Simulation summary

compound & space group & case & theory & remark & result \\
\hline
Hf$_5$ZrN$_6$ & No. 156 & (10-10) slab & the study of adsorption in HSE06 (starting from r²SCAN's structures) & - & DFT-HSE06 adsorption energy of atomic nitrogen -0.96 eV \\
Nb$_5$In$_2$ & No. 12 & (31-1) slab & the study of adsorption in HSE06 (starting from r²SCAN's structures) & - & DFT-HSE06 adsorption energy of atomic nitrogen -2.60 eV \\
Ti$_{16}$C$_5$N$_3$ & No. 166 & (10-14) slab & the study of adsorption in HSE06 (starting from r²SCAN's structures) & on one of two sides that nearly tie & DFT-HSE06 adsorption energy of atomic nitrogen -4.04 eV \\
Y$_4$CN & No. 166 & (0001) slab & the study of adsorption in HSE06 (starting from r²SCAN's structures) & - & DFT-HSE06 adsorption energy of atomic nitrogen -2.51 eV \\
TbTi2Ga4 & I4/mmm & (101) surface & the study of adsorption in HSE06 (starting from r²SCAN's structures) & - & DFT-HSE06 adsorption energy of atomic nitrogen -1.29 eV \\
LaNi$_3$Rh$_2$ & No. 65 & (110) slab & the study of adsorption in HSE06 (starting from r²SCAN's structures) & on one of two sides that nearly tie & DFT-HSE06 adsorption energy of atomic nitrogen -0.55 eV; E$_{ads}$(N) − E$_{ads}$(O) (HSE06) 0.268 eV \\
Nb$_5$W$_3$ & No. 65 & (001) slab & the study of adsorption in HSE06 (starting from r²SCAN's structures) & on one of two sides that nearly tie & DFT-HSE06 adsorption energy of atomic nitrogen -1.95 eV; DFT-HSE06 adsorption energy of atomic oxygen -2.27 eV; E$_{ads}$(N) − E$_{ads}$(O) (HSE06) 0.326 eV \\